We ran HSE06 ΔSCF on r²SCAN+rVV10 geometries on a surface Zn atom (bonded to 4 O; 0.8 Å below the adsorbate-free surface's top heavy atom) beside intact adsorbed MgCp2 on non-crystalline InGaZnO4 carrying 6.9 OH per nm² of surface (surface concentration Γ = 0.86 nm⁻²) (remark: its lab check passed, but had no case like this; one small patch, and a learned potential made the glass; the surface is metastable, as it has a lower form; partly dissociated, with a bond stretched by over 18%; a bond of the surface opens) and found that its zinc 2p3/2 core-electron binding energy shift (ΔCEBE) from the same level in the substrate is 0.34 eV.